First-principles data

1. InGaN2 (space group #8), P_{N} (site 6 of 6), substitution level 1/18: r²SCAN ΔE_sub 1.47 eV
2. rosiaite (PbSb2O6), Sn_{Sb}, substitution level 1/12: r²SCAN+rVV10 ΔE_sub 0.82 eV
3. Pb2MgSeTe2 (space group #156), Tl_{Pb} (next to 6 Te), substitution level 1/8: GGA-PBE (remark: doubtful: it includes the strain energy of another functional's geometry) ΔE_sub 0.59 eV
4. Y2TaNbO8 (space group #5), N_{O} (site 4 of 4), substitution level 1/16: SevenNet-l3i5 (machine-learned potential) ΔE_sub 5.19 eV
5. HfZr (space group #187), Y_{Zr}, substitution level 1/18: r²SCAN (remark: doubtful: it includes the strain energy of another functional's geometry) ΔE_sub 0.41 eV
6. Mg2SSe (space group R3m), Cd substituting for Mg (next to 3 S and 1 Se), 1 in 14: PBEsol+D3(BJ) (remark: doubtful: it includes the strain energy of another functional's geometry) ΔE_sub 1.61 eV
7. 3R-WS2 (space group R3m), As substituting for S (site 1 of 2), 1 in 24: r²SCAN+rVV10+SOC (remark: doubtful: it includes the strain energy of another functional's geometry) ΔE_sub 2.11 eV
8. SnGeSi4 (space group #8), P_{Si} (site 3 of 8), substitution level 1/24: GGA-PBE (remark: doubtful: it includes the strain energy of another functional's geometry) ΔE_sub 0.13 eV